First-principles data

monoclinic zirconium dioxide, Ag at the Zr position (AgZr), net spin moment: 1 μB for charge -2, 0 μB for charge -3 by r²SCAN (remark: such barriers missed their lab check, and real ones can be far lower) => classical electron trapping barrier from configuration-coordinate potential energy curves, defect charge -2 before capture 0.21 eV, Marcus activation energy for electron capture by the defect in charge state -2 0.21 eV
monoclinic hafnia [#14], complex formed by Mg at the Hf position and Ti at the Hf position (MgHf–TiHf), total spin moment of 0 μB in the 0 charge state and 1 μB in the -1 charge state, with a metastable structure in the -1 charge state by HISS (remark: one charge is never the lowest (negative U); such barriers missed their lab check, and real ones can be far lower) => classical electron trapping barrier from configuration-coordinate potential energy curves, defect charge 0 before capture 0.38 eV, Marcus activation energy for electron capture by the defect in charge state 0 0.41 eV
4H-silicon carbide, complex formed by Sc at the Si position and a vacancy on the Si sublattice (ScSi–VSi), both defects at cubic (k) sites of the Si sublattice, net magnetic moment 2 μB at q = -1 and 3 μB at q = -2, not the lowest-energy form but a metastable one at q = -2 by DD-r2SCAN (remark: the same atoms are lower as another defect; the spin is unsure; a lower electronic state was found; the pair isn't bound at some charges; the carrier changes its orbital on the way; one vibration describes it poorly; such barriers missed their lab check, and real ones can be far lower) => classical electron trapping barrier from configuration-coordinate potential energy curves, defect charge -1 before capture 0.03 eV
monoclinic gallium(III) oxide, Rh at the Ga position (RhGa), gallium site having 6 oxygen neighbours, mean distance 2.00 Å, excess of spin-up over spin-down worth 2 μB at charge +2 and 1 μB at charge +1 by HISS (remark: the host also self-traps holes; such barriers missed their lab check, and real ones can be far lower) => classical hole capture barrier at charge +1 from the configuration coordinate diagram 0.03 eV, Marcus-theory energy barrier to hole capture, initial charge +1 0.03 eV
wurtzite ZnO [P63mc], Se on O's site, net spin 1 μB at charge +1 and 0 μB at charge 0 by DD-r2SCAN (remark: the carrier changes its orbital on the way; such barriers missed their lab check, and real ones can be far lower) => classical electron trapping barrier from configuration-coordinate potential energy curves, defect charge +1 before capture 1.23 eV, Marcus activation energy for electron capture by the defect in charge state +1 1.70 eV, Marcus-theory energy barrier to hole capture, initial charge 0 0.00 eV
IGZO [#10], complex formed by Mg at the Zn position and a vacancy on the Zn sublattice (MgZn–VZn), cation-ordered structure, total magnetic moment 1 μB for q = +1 and 0 μB for q = 0 by HISS (remark: one charge is never the lowest (negative U); such barriers missed their lab check, and real ones can be far lower) => classical electron trapping barrier from configuration-coordinate potential energy curves, defect charge +1 before capture 0.03 eV, Marcus activation energy for electron capture by the defect in charge state +1 0.05 eV, Marcus-theory energy barrier to hole capture, initial charge 0 0.00 eV
rutile TiO2 [P42/mnm], Ru on Ti's site, net spin 1 μB at charge +3 and 2 μB at charge +2 by HISS (remark: the carrier changes its orbital on the way; depends on the cell's size; the host also self-traps holes; such barriers missed their lab check, and real ones can be far lower) => classical hole capture barrier at charge +2 from the configuration coordinate diagram 0.05 eV, Marcus-theory energy barrier to hole capture, initial charge +2 0.06 eV
wurtzite AlN [P63mc], C on Al's site, net spin 1 μB at charge 0 and 0 μB at charge -1 by DD-r2SCAN (remark: from an extrapolated curve; such barriers missed their lab check, and real ones can be far lower) => classical hole capture barrier at charge -1 from the configuration coordinate diagram 1.68 eV
wurtzite GaN [P63mc], Cd on Ga's site next to Zn on Ga's site, net spin 1 μB at charge -1 and 0 μB at charge -2, in a metastable form at charge -2 by HISS (remark: the pair isn't bound at some charges; such barriers missed their lab check, and real ones can be far lower) => classical electron trapping barrier from configuration-coordinate potential energy curves, defect charge -1 before capture 1.19 eV, Marcus activation energy for electron capture by the defect in charge state -1 1.66 eV, Marcus-theory energy barrier to hole capture, initial charge -2 0.47 eV
hexagonal lanthana, Bi at the La position (BiLa), net spin moment: 0 μB for charge +2, 1 μB for charge +1 by r²SCAN (remark: one charge is never the lowest (negative U); one vibration describes it poorly; such barriers missed their lab check, and real ones can be far lower) => classical electron trapping barrier from configuration-coordinate potential energy curves, defect charge +2 before capture 1.18 eV
sapphire (aluminum oxide), interstitial Mo atom (Mo(i)), net spin moment: 1 μB for charge +5, 2 μB for charge +4 by DD-r2SCAN (remark: the same atoms are lower as another defect; an unsure charge correction; such barriers missed their lab check, and real ones can be far lower) => classical hole capture barrier at charge +4 from the configuration coordinate diagram 0.00 eV, Marcus-theory energy barrier to hole capture, initial charge +4 0.00 eV
diamond cubic Si [Fd-3m], Au on Si's site next to S on Si's site, net spin 1 μB at charge 0 and 0 μB at charge -1 by HSE (remark: from an extrapolated curve; such barriers missed their lab check, and real ones can be far lower) => classical hole capture barrier at charge -1 from the configuration coordinate diagram 1.17 eV